Computed values

| crystal | space group | method | remark | enthalpy of formation [eV atom⁻¹] |
|---|---|---|---|---|
| N₃PTi | Amm2 | PET-MAD-S 1.6 (machine-learned potential) | - | -1.02 |
| Li3PS4 | I-42m | PET-MAD-S 1.6+D3(BJ) (machine-learned potential) | - | -1.16 |
| HfCrN2 | P-6m2 | GGA-PBEsol | - | -0.92 |
| ordered Sn₀.₃₇₅Si₀.₁₂₅Ge₀.₅ | P4̄3m | DFT-LDA | - | 0.05 |
| CrH2 | Fm-3m | GGA-PBE | not the ground state; doubtful: it includes the strain energy of another functional's geometry | 0.06 |
| Co₄GeNi₄Si₃ | Pm | PET-OMat-S (machine-learned potential) | - | -0.42 |
| NbWTe4 | P-6m2 | optB86b-vdW | - | -0.23 |
| CsCl-type CaPd | - | GGA-PBEsol | - | -0.61 |